Computed values

According to r²SCAN+rVV10, orthorhombic SrY3Si4 (Cmcm) has a ρ_calc of 4.25 g/cm^3, an energy above the convex hull of competing phases of 57 meV atom⁻¹, a cohesive energy of 5.06 eV/atom and a total density of states (TDOS) at EF of 0.49 per eV per atom. At the r2SCAN level, a (102) slab of tetragonal MgCdZn2S4 (I-42m) shows a γ_surf of 0.54 J/m^2. At the r2SCAN level, a (132) slab of orthorhombic LuHf2ZrN5 (Cmc2_1) shows a γ_surf of 1.89 J/m^2. According to r2SCAN, a (01-13) slab of trigonal In8Te (P-3m1) (remark: on (01−13), nearest to In) has an adsorption energy ΔE_ads of CO2 dissociated into neighboring fragments, calculated with r2SCAN of 0.78 eV. At the r²SCAN+rVV10 level, monoclinic GeNb2Te4 (P2_1/c) shows a modulus of rigidity of 26 GPa and a modulus of elasticity of 64 GPa. At the r2SCAN level, cubic HfGe (P2_13) shows a ΔHf of -0.48 eV/atom. According to r2SCAN, NiSbAs (P213) (pH: 0) has a r2SCAN adsorption potential U_ads(H*) of -0.46 V, an electrosorption valency of H (r2SCAN) of 1, a r2SCAN adsorption potential U_ads(*OH) of 0.40 V and an electrosorption valency γ(OH) computed with the r2SCAN functional of -0.90. According to r2SCAN, a neutral oxygen monovacancy in tetragonal AgZn6Al17O32 (P-4m2) (O-rich conditions) has an energy of formation of 3.97 eV.